First-principles data

| compound | case | method | remark | transition level above valence band of bixbyite In2O3 (+1/0) [eV] | transition level below conduction band of bixbyite In2O3 (+1/0) [eV] | transition level above valence band of amorphous Al2O3 (+1/0) [eV] | transition level below conduction band of amorphous Al2O3 (+1/0) [eV] |
|---|---|---|---|---|---|---|---|
| O vacancy near the interface of a-Al₂O₃ on In₂O₃(001) in the bixbyite (Ia-3) structure | 1.9 Å into the amorphous Al2O3 from interface 2, at a site bonded to 3 Al | DFT-HSE06 | one site in one model; one charge is only metastable; this method missed its lab check | 3.82 | -1.22 | 3.44 | 2.00 |